Beᵢ diffusion in ordered BeGeAs₀.₅P₁.₅ (C2) (ion charge: 2, path: the easiest that leads in all three directions) was studied in r²SCAN on a learned potential's paths, where its migration energy for three-dimensional diffusion equals 0.62 eV.
Within r²SCAN on a learned potential's paths, Cr diffusion via vacancies in A15 Cr₃Si (path: the easiest that leads in all three directions) is found to have a migration energy for three-dimensional diffusion of 2.84 eV.
Within r²SCAN on a learned potential's paths, Kᵢ diffusion in KCaP₃O₉ (P-6c2) (ion charge: 1, path: the easiest that leads in all three directions) is found to have a migration energy for three-dimensional diffusion of 1.44 eV.
Within r²SCAN on a learned potential's paths, Mgᵢ diffusion in Mg₂CdS₃ (magnesium cadmium sulfide) (Fdd2) (ion charge: 2, path: the easiest that leads in all three directions) is found to have a migration energy for three-dimensional diffusion of 1.03 eV.
Within r²SCAN on a learned potential's paths, Ag diffusion via vacancies in Ag₂SiS₃ (P2₁/c) (ion charge: 1, path: the easiest that leads in all three directions) is found to have a migration energy for three-dimensional diffusion of 0.16 eV.
Within r²SCAN+U on a learned potential's paths, O diffusion via vacancies in orthorhombic YNiO₃ (path: the easiest that leads in all three directions) is found to have a migration energy for three-dimensional diffusion of 1.01 eV.
As diffusion via vacancies in Sr₃Al₂As₄ (strontium aluminum arsenide) (C2/c) (ion charge: -3, path: the easiest that leads in all three directions) was studied in r²SCAN+rVV10 on a learned potential's paths, where its migration energy for three-dimensional diffusion equals 2.53 eV.
Within r²SCAN on a learned potential's paths, Se diffusion via vacancies in TiSe (titanium selenide) (Pnma) (path: the easiest that leads in all three directions) is found to have a migration energy for three-dimensional diffusion of 3.02 eV.
Agᵢ diffusion in AgInSe₂ (silver indium selenide) (R-3m) (path: the easiest that leads in all three directions) was studied in r²SCAN on a learned potential's paths, where its migration energy for three-dimensional diffusion equals 1.38 eV.
Teᵢ diffusion in ordered Cd₀.₅Zn₀.₅Te (P-4m2) (path: the easiest that leads in all three directions) was studied in r²SCAN+rVV10 on a learned potential's paths, where its migration energy for three-dimensional diffusion equals 0.70 eV.
Within r²SCAN+U on a learned potential's paths, Ba diffusion via vacancies in BaNiO₂ (barium nickel oxide) (Cmcm) (ion charge: 2, path: the easiest that leads in all three directions) is found to have a migration energy for three-dimensional diffusion of 1.98 eV.
Within r²SCAN on a learned potential's paths, Al diffusion via vacancies in Ru₂Al₃ intermetallic (I4/mmm) (path: the easiest that leads in all three directions) is found to have a migration energy for three-dimensional diffusion of 2.28 eV.